DFT results

r2SCAN meta-GGA predicts that Al2Ru3La5 (space group I213) has a La 5d orbital occupancy per atom of 2.2, a band center ε_5d − EF of occupied La states of -1.99 eV, a La 4f orbital occupancy per atom of 0.2, a band center ε_4f − EF of occupied La states of -1.53 eV, a Ru 4d orbital occupancy per atom of 7.4 and a band center ε_4d − EF of occupied Ru states of -2.04 eV.
r2SCAN meta-GGA predicts that Mn3ZnCN (space group P-3m1) has a N 2p orbital occupancy per atom of 4.4 and a band center ε_2p − EF of occupied N states of -5.59 eV.
r2SCAN meta-GGA gives In2AgMg4Ba (space group R-3m) an In 5p orbital occupancy per atom of 3.6 and a band center ε_5p − EF of occupied In states of -1.97 eV.
r2SCAN meta-GGA gives InTi3N (space group Cmmm) a Ti 3d orbital occupancy per atom of 2.8, a band center ε_3d − EF of occupied Ti states of -1.94 eV, an In 5s orbital occupancy per atom of 1.2, a band center ε_5s − EF of occupied In states of -6.28 eV, an In 5p orbital occupancy per atom of 2.6 and a band center ε_5p − EF of occupied In states of -2.56 eV.
r2SCAN+rVV10 gives Ge3SbSe6 (space group P21/m) a Ge 4s orbital occupancy per atom of 1.6, a band center ε_4s − EF of occupied Ge states of -7.94 eV, a Ge 4p orbital occupancy per atom of 2.1, a Sb 5s orbital occupancy per atom of 1.9, a band center ε_5s − EF of occupied Sb states of -8.94 eV and a Sb 5p orbital occupancy per atom of 2.6.
r2SCAN meta-GGA predicts that IrRh3Na4Se8 (space group R-3m) has a Rh 4d orbital occupancy per atom of 8.0, a Rh 4d-band center vs. VBM (occupied states) of -2.30 eV, an Ir 5d orbital occupancy per atom of 7.7, an Ir 5d-band center vs. VBM (occupied states) of -2.35 eV, a Se 4p orbital occupancy per atom of 4.6 and a Se 4p-band center vs. VBM (occupied states) of -3.21 eV.
r2SCAN meta-GGA predicts that Hg5O4Br2 (space group Ibam) has a Hg 5d orbital occupancy per atom of 9.8, a Hg 5d-band center vs. VBM (occupied states) of -5.55 eV, an O 2p orbital occupancy per atom of 5.1, an O 2p-band center vs. VBM (occupied states) of -2.82 eV, a Br 4p orbital occupancy per atom of 5.7 and a Br 4p-band center vs. VBM (occupied states) of -1.79 eV.
r2SCAN meta-GGA gives RhMg2Ca6 (space group Fm-3m) a Rh 4d orbital occupancy per atom of 9.2 and a band center ε_4d − EF of occupied Rh states of -2.25 eV.
r2SCAN meta-GGA gives TiBaSiO5 (space group C2/c) an O 2p orbital occupancy per atom of 5.1 and an O 2p-band center vs. VBM (occupied states) of -2.25 eV.
r2SCAN meta-GGA gives Ni8MnY3 (space group R3m) an Y 4d orbital occupancy per atom of 2.4, a band center ε_4d − EF of occupied Y states of -2.63 eV, a Mn 3d orbital occupancy per atom of 5.5, a band center ε_3d − EF of occupied Mn states of -3.38 eV, a Ni 3d orbital occupancy per atom of 8.9 and a band center ε_3d − EF of occupied Ni states of -1.90 eV.
r2SCAN meta-GGA gives Pa2HgF9 (space group P6/mmm) a Hg 5d orbital occupancy per atom of 10, a Hg 5d-band center vs. VBM (occupied states) of -4.53 eV, a Pa 6d orbital occupancy per atom of 1.2, a Pa 6d-band center vs. VBM (occupied states) of -7.08 eV, a Pa 5f orbital occupancy per atom of 1.4 and a Pa 5f-band center vs. VBM (occupied states) of -4.07 eV.
r2SCAN+rVV10 predicts that SnN2Se2 (space group C2/m) has a Se 4p orbital occupancy per atom of 4.4 and a Se 4p-band center vs. VBM (occupied states) of -1.80 eV.
r2SCAN meta-GGA gives Mo2V5Ti (space group I4/mmm) a Ti 3d orbital occupancy per atom of 2.9, a band center ε_3d − EF of occupied Ti states of -1.53 eV, a V 3d orbital occupancy per atom of 3.9, a band center ε_3d − EF of occupied V states of -1.40 eV, a Mo 4d orbital occupancy per atom of 5.4 and a band center ε_4d − EF of occupied Mo states of -2.11 eV.
r2SCAN+rVV10 predicts that ZrCu4Te4 (space group I-42m) has a Te 5p orbital occupancy per atom of 4.6 and a Te 5p-band center vs. VBM (occupied states) of -3.16 eV.
r2SCAN+rVV10 predicts that Ir2AuTe4 (space group Fd-3m) has a Te 5p orbital occupancy per atom of 4.1 and a band center ε_5p − EF of occupied Te states of -3.91 eV.
r2SCAN meta-GGA predicts that Mg3Rh2Pt (space group Cmmm) has a Rh 4d orbital occupancy per atom of 8.9, a band center ε_4d − EF of occupied Rh states of -1.74 eV, a Pt 5d orbital occupancy per atom of 9.4 and a band center ε_5d − EF of occupied Pt states of -3.11 eV.
r2SCAN+rVV10 gives Hg3Tl2Te4 (space group C2/c) a Tl 6s orbital occupancy per atom of 1.9, a Tl 6s-band center vs. VBM (occupied states) of -4.94 eV, a Tl 6p orbital occupancy per atom of 1.2, a Hg 5d orbital occupancy per atom of 9.9, a Hg 5d-band center vs. VBM (occupied states) of -6.92 eV and a Te 5s orbital occupancy per atom of 1.9.
r2SCAN meta-GGA gives BiNi5La12 (space group Immm) a La 5d orbital occupancy per atom of 2.3, a band center ε_5d − EF of occupied La states of -1.54 eV, a La 4f orbital occupancy per atom of 0.2, a band center ε_4f − EF of occupied La states of -1.42 eV, a Ni 3d orbital occupancy per atom of 8.8 and a band center ε_3d − EF of occupied Ni states of -2.16 eV.
r2SCAN meta-GGA predicts that Zn2Rh2La3Si4 (space group Immm) has a Zn 3d orbital occupancy per atom of 9.9, a band center ε_3d − EF of occupied Zn states of -7.63 eV, a Si 3p orbital occupancy per atom of 3.1 and a band center ε_3p − EF of occupied Si states of -2.79 eV.
r2SCAN+rVV10 gives WTa2Te6 (space group C2/m) a Ta 5d orbital occupancy per atom of 4.1, a band center ε_5d − EF of occupied Ta states of -2.69 eV, a W 5d orbital occupancy per atom of 5.2, a band center ε_5d − EF of occupied W states of -2.43 eV, a Te 5s orbital occupancy per atom of 1.8 and a band center ε_5s − EF of occupied Te states of -11.46 eV.
r2SCAN+rVV10 predicts that SbSiSe3 (space group R-3) has a Sb 5s orbital occupancy per atom of 2.0, a Sb 5s-band center vs. VBM (occupied states) of -8.71 eV, a Sb 5p orbital occupancy per atom of 2.4, a Si 3p orbital occupancy per atom of 2.4, a Se 4p orbital occupancy per atom of 4.4 and a Se 4p-band center vs. VBM (occupied states) of -3.30 eV.
r2SCAN+rVV10 gives Ba2GdCl7 (space group P21/c) a Ba 5p orbital occupancy per atom of 6.0, a Ba 5p-band center vs. VBM (occupied states) of -10.59 eV, a Gd 5d orbital occupancy per atom of 1.6, a Gd 4f orbital occupancy per atom of 7.1, a Gd 4f-band center vs. VBM (occupied states) of -3.29 eV and a Cl 3p orbital occupancy per atom of 5.6.
r2SCAN meta-GGA predicts that AgPrOSe (space group P4/nmm) has an Ag 4d orbital occupancy per atom of 9.9, an Ag 4d-band center vs. VBM (occupied states) of -3.72 eV, a Pr 5d orbital occupancy per atom of 1.3, a Pr 5d-band center vs. VBM (occupied states) of -3.30 eV, an O 2p orbital occupancy per atom of 4.8 and an O 2p-band center vs. VBM (occupied states) of -2.97 eV.
r2SCAN meta-GGA gives GaFe3Mn (space group P21/m) a Ga 4p orbital occupancy per atom of 2.8 and a band center ε_4p − EF of occupied Ga states of -3.73 eV.
r2SCAN meta-GGA gives AlRhLu (space group Pnma) a Lu 5d orbital occupancy per atom of 2.0, a band center ε_5d − EF of occupied Lu states of -2.71 eV, a Lu 4f orbital occupancy per atom of 14, a band center ε_4f − EF of occupied Lu states of -4.75 eV, a Rh 4d orbital occupancy per atom of 8.5 and a band center ε_4d − EF of occupied Rh states of -2.75 eV.
r2SCAN meta-GGA predicts that SrSiF6 (space group R-3) has a Si 3p orbital occupancy per atom of 0.6, a Si 3p-band center vs. VBM (occupied states) of -3.91 eV, a F 2p orbital occupancy per atom of 5.7 and a F 2p-band center vs. VBM (occupied states) of -1.75 eV.
r2SCAN+U predicts that Fe19Si12O48 (space group P-1) has a Fe 3d orbital occupancy per atom of 5.9, a Fe 3d-band center vs. VBM (occupied states) of -5.50 eV, a Si 3p orbital occupancy per atom of 0.9, a Si 3p-band center vs. VBM (occupied states) of -6.14 eV, an O 2p orbital occupancy per atom of 5.2 and an O 2p-band center vs. VBM (occupied states) of -4.71 eV.
r2SCAN meta-GGA predicts that RuFeV2 (space group P4/mmm) has a V 3d orbital occupancy per atom of 3.9, a band center ε_3d − EF of occupied V states of -2.47 eV, a Fe 3d orbital occupancy per atom of 6.7, a band center ε_3d − EF of occupied Fe states of -2.73 eV, a Ru 4d orbital occupancy per atom of 7.3 and a band center ε_4d − EF of occupied Ru states of -3.53 eV.
r2SCAN meta-GGA gives BiZrHfAs (space group P-6m2) a Bi 6p orbital occupancy per atom of 3.6, a band center ε_6p − EF of occupied Bi states of -2.93 eV, an As 4s orbital occupancy per atom of 1.5, a band center ε_4s − EF of occupied As states of -12.12 eV, an As 4p orbital occupancy per atom of 3.7 and a band center ε_4p − EF of occupied As states of -4.25 eV.
r2SCAN meta-GGA gives Hg3TeO6 (space group Ia-3) an O 2p orbital occupancy per atom of 5.1 and an O 2p-band center vs. VBM (occupied states) of -2.70 eV.
r2SCAN meta-GGA gives PtHo2 (space group Pnma) a Ho 5d orbital occupancy per atom of 2.1, a band center ε_5d − EF of occupied Ho states of -2.10 eV, a Pt 5d orbital occupancy per atom of 8.9 and a band center ε_5d − EF of occupied Pt states of -3.71 eV.
r2SCAN meta-GGA gives ordered Au7In0.5Al0.5 (space group Amm2) an Au 5d orbital occupancy per atom of 9.7, a band center ε_5d − EF of occupied Au states of -4.55 eV, an In 5s orbital occupancy per atom of 1.3, a band center ε_5s − EF of occupied In states of -6.58 eV, an In 5p orbital occupancy per atom of 2.5 and a band center ε_5p − EF of occupied In states of -4.53 eV.